Simulation summary

compound, case, method, remark, result
α-cristobalite SiO2(101) at a hydroxyl coverage of 4.9 nm⁻² (one OH per silanol Si), "reaction O-SiH2(NEt2)* + H2 → O-SiH3* + HNEt2 (co-reactant's ligand exchange; following O-H* + SiH2(NEt2)2 → O-SiH2(NEt2)* + HNEt2; the grafted Si is bonded to one O of the surface), 1.63 nm² cell", r²SCAN+rVV10, not checked against measurements, pre-reaction adsorption energy (negative = energetically favorable) -0.05 eV; energy of reaction ΔE_r (reactants and products both separated) 0.96 eV; pre-desorption reaction energy E_rxn (vs. separated reactants) 0.37 eV; desorption energy of the gaseous byproduct 0.58 eV
"Si(110), with one H on each top Si atom", "etch step (*Si)(*SiH)2SiH + I(g) → (*Si)(*SiH)2Si• + HI(g) (I• taking H), 1.25 nm² cell", r²SCAN+rVV10, not checked against measurements; without the halogen atom's spin-orbit coupling, energy of adsorption before reaction (negative = favourable) -0.50 eV; energy of reaction for infinitely separated reactants and products 0.07 eV